First-principles data

* the gas-phase protolysis HfH3(CH3O) + H2 → HfH4 + CH3OH: r2SCAN-D4//ωB97X-D3(BJ) (remark: the same calculation in ωB97M-V missed its lab check on transition metals' reaction enthalpies) enthalpy change from reactants to products at 298 K 225.2 kJ mol⁻¹